Simulation summary

## YAgS2 (P3m1), (11-20) surface, 8.0 Å film
HISS results
theoretical smallest direct gap: 3.836 eV

## rhombohedral ordered ScP0.5As0.5 (R-3m)
HSE06 results
density of states within about 0.4 eV of the Fermi level: 0.090 states/eV per atom

## ordered GaTe0.5S0.5, neutral S vacancy in a sheet, 32-atom cell, from the pure elements
PBEsol results
formation energy: 2.63 eV

## monoclinic YNiF5 (yttrium nickel fluoride) (C2/c)
PBEsol results
remark: not the ground state; without LO-TO splitting
highest zone-center phonon frequency: 551 cm-1

## orthorhombic MgPb4S4Se (Imm2), (100) face, 6.1 Å film
LDA results
work function: 4.25 eV

## triclinic intermetallic TaNb3Mo (P-1), vanadium replacing Ta, 1 in 6
r2SCAN results
density of states within about 0.4 eV of the Fermi level: 1.079 states/eV per atom

## monoclinic Sc3Ni7P4 (scandium nickel phosphide) (C2/m), neutral Sc vacancy (16-fold site), 28-atom cell
HSEsol results
density of states within about 0.4 eV of the Fermi level: 0.395 states/eV per atom

## beta-MoSi2 (P6_222), Pd replacing Si, 1 in 18
PBEsol results
substitution energy: 1.00 eV

## monoclinic TiSn2PtS8 (titanium tin platinum sulfide) (P2/m), neutral Pt interstitial, 24-atom cell
HSE06+D3(BJ) results
density of states within about 0.4 eV of the Fermi level: 0.023 states/eV per atom

## trigonal intermetallic FeMn2CoNi8 (P-31m)
MACE-MPA-0 (machine-learned potential) results
shear modulus (Hill average): 80.34 GPa
Young's modulus (Hill average): 207.1 GPa
elastic constant C11: 278.6 GPa
elastic constant C12: 119.2 GPa
elastic constant C13: 82.53 GPa
elastic constant C33: 348.1 GPa

## Pt2Pd3 (I4/mmm)
r2SCAN results
lattice constant a: 2.770 Å
lattice constant c: 19.57 Å

## orthorhombic intermetallic Ti6WCo5 (Immm)
EAM (force field) results
shear modulus (Hill average): 34.60 GPa
Young's modulus (Hill average): 95.60 GPa
Poisson's ratio (Hill average): 0.382
longitudinal speed of sound in a polycrystal: 5.025 km/s
transverse speed of sound in a polycrystal: 2.199 km/s
elastic Debye temperature: 301.0 K